DFT results

## Pb2ZnO2Cl2 (space group C2/m), +3% biaxial strain in the (001) plane, other dimensions held
rev-vdW-DF2 results
elastic strain energy: 12.56 meV per atom
average in-plane stress (σ_xx + σ_yy)/2 (tensile > 0): 3.327 GPa

## Au4Ti (space group I4/m), +2% biaxial strain parallel to (001)
GGA-PBEsol results
elastic strain energy: 4.255 meV per atom
average in-plane stress (σ_xx + σ_yy)/2 (tensile > 0): 2.030 GPa

## delafossite CuScO2 (space group R-3m), +1.5% biaxial strain parallel to (0001)
GGA-PBEsol results
elastic strain energy: 3.371 meV per atom
average in-plane stress (σ_xx + σ_yy)/2 (tensile > 0): 3.294 GPa

## VNbY2O8 (space group I-4m2), +1% biaxial strain parallel to (110)
r²SCAN results
elastic strain energy: 1.434 meV per atom
average in-plane stress (σ_xx + σ_yy)/2 (tensile > 0): 1.774 GPa

## Ni3CoSi8 (space group Cmmm), ε_biax = +2.25% in the (010) plane, all other strains zero
r²SCAN results
remark: doubtful
elastic strain energy: 14.08 meV per atom

## ZnPb5Se6 (space group C2/m), +2% [001] uniaxial strain
PET-OMAD-S (machine-learned potential) results
elastic strain energy: 1.384 meV per atom
tension-positive uniaxial stress: 0.824 GPa

## Hf2TiPd4P4 (space group Pm), -1.5% uniaxial strain along [001]
GAM results
elastic strain energy: 2.987 meV per atom
tension-positive uniaxial stress: -3.861 GPa

## C4H10N2O2 (space group Pnma), +1.6% biaxial strain in the (100) plane, other dimensions held
SevenNet-l3i5+D3(BJ) (machine-learned potential) results
elastic strain energy: 0.778 meV per atom
average in-plane stress (σ_xx + σ_yy)/2 (tensile > 0): 0.769 GPa